Relaxed structures from a DFT study of these cases:
- H2 adsorbed on β-Si3N4(0001) with 6.0 OH and 6.0 NH per nm², carrying the product of Mo(cht)(CO)3 → Mo(cht)(CO)2* + CO
- the reaction Mo(cht)(CO)2* + H2 → Mo(cht)(CO)2(H2) (which leaves the surface) on β-Si3N4(0001) with 6.0 OH and 6.0 NH per nm², carrying the product of Mo(cht)(CO)3 → Mo(cht)(CO)2* + CO
- the reaction Mo(cht)(CO)2* + H2 → MoH(CO)2(cht·H)* on β-Si3N4(0001) with 6.0 OH and 6.0 NH per nm², carrying the product of Mo(cht)(CO)3 → Mo(cht)(CO)2* + CO
- the reaction Mo(cht)(CO)2* + H2 → Mo(cht)(CO)(H2)* + CO on β-Si3N4(0001) with 6.0 OH and 6.0 NH per nm², carrying the product of Mo(cht)(CO)3 → Mo(cht)(CO)2* + CO

They can include metastable forms and reference structures, such as a clean host or a free molecule. Learned potentials proposed many of the starting structures, and made any amorphous part.

A slab (C9H44MoN60O11Si45), relaxed in r2SCAN+rVV10 with the first 60 atoms held:
170
Lattice="13.1581 0 0 -6.5791 11.3953 0 0 0 27.5" pbc="T T F"
H 10.907 0.976 6
H 6.859 1.361 6
H 1.971 1.461 6
H 4.328 4.775 6
H 0.28 5.159 6
H 8.55 5.26 6
H -2.251 8.573 6
H 6.859 8.958 6
H 1.971 9.058 6
H 4.546 1.866 6.36
H -0.657 2.727 6.36
H 9.268 3.005 6.359
H -2.033 5.664 6.36
H 5.922 6.525 6.36
H 2.69 6.803 6.359
H 4.546 9.463 6.36
H -0.657 10.323 6.36
H -3.89 10.602 6.359
N 8.772 0 7.197
Si 10.487 0.212 7.197
Si 7.731 1.378 7.197
Si 1.52 2.207 7.197
N -0.203 2.392 7.197
N 4.609 2.426 7.197
N 8.752 2.779 7.197
N 2.193 3.798 7.197
Si 3.908 4.011 7.197
Si 1.152 5.177 7.197
Si 8.099 6.006 7.197
N -1.97 6.225 7.197
N 6.376 6.19 7.197
N 2.173 6.577 7.197
N -4.386 7.597 7.197
Si -2.672 7.809 7.197
Si 7.731 8.975 7.197
Si 1.52 9.804 7.197
N -0.203 9.989 7.197
N 4.609 10.023 7.197
N -4.406 10.375 7.197
N 4.386 0 8.649
N 10.985 1.02 8.649
N 1.97 1.372 8.649
N 6.782 1.406 8.649
Si 5.059 1.591 8.649
Si -1.152 2.42 8.649
Si 9.251 3.586 8.649
N -2.193 3.798 8.649
N 4.406 4.818 8.649
N 0.203 5.205 8.649
N 8.549 5.171 8.649
Si -1.52 5.39 8.649
Si 5.427 6.218 8.649
Si 2.672 7.384 8.649
N 4.386 7.597 8.649
N -2.173 8.617 8.649
N 1.97 8.969 8.649
N 6.782 9.003 8.649
Si 5.059 9.188 8.649
Si -1.152 10.017 8.649
Si -3.908 11.183 8.649
Si 10.489 0.201 10.096
Si 7.736 1.388 10.099
Si 1.506 2.21 10.102
N -0.221 2.397 10.101
N 4.612 2.409 10.101
N 8.759 2.793 10.1
N 2.192 3.8 10.117
Si 3.913 3.998 10.099
Si 1.163 5.191 10.097
Si 8.085 6.006 10.098
N -1.965 6.207 10.099
N 6.361 6.189 10.098
N 2.189 6.59 10.1
N -4.378 7.594 10.119
Si -2.662 7.795 10.094
Si 7.741 8.981 10.097
Si 1.505 9.804 10.1
N -0.221 10.001 10.099
N 4.617 10.009 10.1
N -4.398 10.389 10.104
N 2.19 11.393 10.115
N 10.962 1.019 11.538
N 4.415 4.793 11.549
N 0.22 5.235 11.548
N -2.148 8.592 11.545
N 6.802 8.973 11.542
N 1.944 1.385 11.558
N 6.792 1.422 11.551
Si 5.069 1.592 11.571
Si -1.169 2.402 11.562
Si 9.245 3.602 11.561
N 8.528 5.175 11.55
Si -1.498 5.384 11.558
Si 5.416 6.202 11.562
Si 2.673 7.404 11.565
N 1.933 8.965 11.551
Si 5.084 9.186 11.563
Si -1.168 10.02 11.555
Si -3.933 11.201 11.577
N 4.373 0.003 11.668
N -2.193 3.802 11.665
N 4.391 7.594 11.656
N 4.579 10.079 12.918
Si 10.462 0.221 13.003
Si 7.729 1.364 13.013
Si 1.528 2.215 13.029
N -0.176 2.41 12.973
N 4.571 2.451 12.973
N 8.752 2.742 12.973
Si 3.887 4.018 13.016
Si 1.155 5.16 13.013
Si 8.119 6.011 13.017
N -2.011 6.239 12.973
N 6.418 6.209 12.969
N 2.186 6.535 12.974
Si -2.69 7.82 12.993
Si 7.716 8.942 13.011
Si 1.549 9.81 13.023
N -0.177 10.02 12.98
N -4.44 10.318 12.956
N 8.763 0.002 13.127
N 2.189 3.802 13.131
N -4.369 7.59 13.152
H 9.53 2.628 13.625
H -0.487 3.119 13.637
H -2.524 5.618 13.601
H 2.965 6.427 13.624
H 6.1 6.904 13.644
H -0.442 10.787 13.604
H 4.184 1.84 13.691
H -3.808 10.43 13.747
H 4.631 9.555 13.782
H -1.211 9.094 13.963
H -0.617 5.73 14.123
H 8.47 4.228 14.229
H 1.885 8.005 14.189
O 10.901 1.086 14.32
O 6.799 1.278 14.345
H 11.826 1.373 14.264
O 4.335 4.896 14.32
O 0.147 5.146 14.299
H 5.259 5.184 14.26
O 8.65 5.18 14.323
O -2.088 8.701 14.259
O 6.668 8.832 14.26
O 2.003 8.961 14.336
O 2.055 1.451 14.361
H 6.077 1.912 14.428
H 1.606 0.666 14.697
H 6.872 9.4 15.023
H -0.408 7.121 15.892
O 4.561 1.099 16.041
O -5.346 10.546 16.047
C -2.156 11.341 16.063
C -4.259 10.071 16.166
H 0.789 9.039 16.449
Mo -2.495 9.44 16.378
C -0.799 7.703 16.722
H -2.431 6.312 16.792
C -0.091 8.83 17.046
C -2.076 7.252 17.2
C -2.958 7.914 18.072
H -3.905 7.414 18.245
H 0.3 10.57 18.192
C -0.32 9.676 18.271
C -1.768 10.107 18.39
C -2.845 9.228 18.605
H -1.924 11.119 18.748
H -3.74 9.62 19.074
H 0.005 9.139 19.172

A slab (C9H44MoN60O11Si45), relaxed in r2SCAN+rVV10 with the first 60 atoms held:
170
Lattice="13.1581 0 0 -6.5791 11.3953 0 0 0 27.5" pbc="T T F"
H 10.907 0.976 6
H 6.859 1.361 6
H 1.971 1.461 6
H 4.328 4.775 6
H 0.28 5.159 6
H 8.55 5.26 6
H -2.251 8.573 6
H 6.859 8.958 6
H 1.971 9.058 6
H 4.546 1.866 6.36
H -0.657 2.727 6.36
H 9.268 3.005 6.359
H -2.033 5.664 6.36
H 5.922 6.525 6.36
H 2.69 6.803 6.359
H 4.546 9.463 6.36
H -0.657 10.323 6.36
H -3.89 10.602 6.359
N 8.772 0 7.197
Si 10.487 0.212 7.197
Si 7.731 1.378 7.197
Si 1.52 2.207 7.197
N -0.203 2.392 7.197
N 4.609 2.426 7.197
N 8.752 2.779 7.197
N 2.193 3.798 7.197
Si 3.908 4.011 7.197
Si 1.152 5.177 7.197
Si 8.099 6.006 7.197
N -1.97 6.225 7.197
N 6.376 6.19 7.197
N 2.173 6.577 7.197
N -4.386 7.597 7.197
Si -2.672 7.809 7.197
Si 7.731 8.975 7.197
Si 1.52 9.804 7.197
N -0.203 9.989 7.197
N 4.609 10.023 7.197
N -4.406 10.375 7.197
N 4.386 0 8.649
N 10.985 1.02 8.649
N 1.97 1.372 8.649
N 6.782 1.406 8.649
Si 5.059 1.591 8.649
Si -1.152 2.42 8.649
Si 9.251 3.586 8.649
N -2.193 3.798 8.649
N 4.406 4.818 8.649
N 0.203 5.205 8.649
N 8.549 5.171 8.649
Si -1.52 5.39 8.649
Si 5.427 6.218 8.649
Si 2.672 7.384 8.649
N 4.386 7.597 8.649
N -2.173 8.617 8.649
N 1.97 8.969 8.649
N 6.782 9.003 8.649
Si 5.059 9.188 8.649
Si -1.152 10.017 8.649
Si -3.908 11.183 8.649
Si 10.489 0.201 10.096
Si 7.736 1.388 10.1
Si 1.506 2.211 10.102
N -0.221 2.397 10.102
N 4.612 2.409 10.101
N 8.759 2.793 10.1
N 2.192 3.801 10.117
Si 3.913 3.998 10.099
Si 1.163 5.192 10.097
Si 8.084 6.006 10.098
N -1.965 6.206 10.098
N 6.361 6.189 10.099
N 2.188 6.591 10.101
N -4.379 7.593 10.118
Si -2.663 7.793 10.09
Si 7.741 8.981 10.098
Si 1.506 9.804 10.101
N -0.22 10.002 10.098
N 4.617 10.009 10.1
N -4.4 10.389 10.104
N 2.19 11.393 10.115
N 10.963 1.017 11.538
N 0.221 5.235 11.548
N -2.147 8.592 11.538
N 6.802 8.976 11.545
N 1.942 1.386 11.558
N 6.792 1.424 11.552
Si 5.069 1.592 11.571
Si -1.169 2.4 11.563
Si 9.245 3.602 11.562
N 4.416 4.792 11.551
N 8.527 5.175 11.551
Si -1.498 5.381 11.555
Si 5.415 6.202 11.563
Si 2.672 7.406 11.566
N 1.93 8.966 11.555
Si 5.084 9.187 11.565
Si -1.17 10.022 11.551
Si -3.933 11.203 11.576
N 4.372 0.004 11.664
N -2.193 3.799 11.663
N 4.391 7.595 11.656
N 4.577 10.077 12.92
Si 10.46 0.22 13.004
Si 7.728 1.366 13.014
Si 1.528 2.216 13.03
N -0.177 2.41 12.975
N 4.565 2.448 12.973
N 8.751 2.745 12.976
Si 3.886 4.017 13.017
Si 1.155 5.164 13.014
Si 8.119 6.012 13.017
N -2.014 6.236 12.966
N 6.419 6.213 12.97
N 2.186 6.537 12.974
Si -2.69 7.814 12.98
Si 7.719 8.946 13.014
Si 1.544 9.81 13.028
N -0.184 10.025 12.98
N -4.437 10.321 12.957
N 8.761 0.001 13.125
N 2.187 3.805 13.132
N -4.368 7.592 13.149
H 9.529 2.629 13.626
H -0.49 3.118 13.639
H -2.521 5.614 13.597
H 2.964 6.433 13.627
H 6.098 6.906 13.646
H -0.444 10.8 13.597
H 4.182 1.835 13.693
H -3.803 10.434 13.746
H 4.624 9.552 13.784
H -1.206 9.114 13.931
H -0.599 5.762 14.141
H 8.47 4.233 14.237
H 1.867 8.012 14.207
O -2.074 8.696 14.234
O 10.898 1.086 14.319
O 6.802 1.27 14.347
H 11.823 1.371 14.266
O 4.336 4.894 14.321
O 0.152 5.159 14.306
H 5.26 5.181 14.261
O 8.65 5.186 14.327
O 6.677 8.843 14.269
O 1.983 8.967 14.348
O 2.061 1.455 14.362
H 6.075 1.893 14.45
H 1.612 0.676 14.712
H 6.877 9.412 15.031
O 4.583 0.937 16.025
O -5.321 10.549 16.107
C -2.148 11.18 16.086
H -2.014 6.11 16.156
H 0.011 7.281 16.176
C -4.25 10.036 16.169
Mo -2.513 9.282 16.347
C -1.994 6.967 16.822
C -0.747 7.685 16.839
H 9.1 6.683 17.144
H 0.51 9.341 17.172
C -3.201 7.273 17.455
C -0.43 8.888 17.473
C -3.408 8.41 18.268
C -1.322 9.64 18.276
H -4.437 8.62 18.537
H -0.987 10.631 18.557
C -2.337 8.971 19.174
H -1.89 8.209 19.826
H -2.788 9.73 19.812
